Al3 Co1 Rh2 in P4/mmm was studied in DFT (r2SCAN), where its mass density equals 7.584 g/cm3, its mean nearest-neighbour (NN) spacing equals 2.522 angstrom, its cell parameter a equals 2.943 angstrom, its lattice constant c equals 8.738 angstrom and its avg. NN distance at the Rh site (14 neighbors) equals 2.729 angstrom.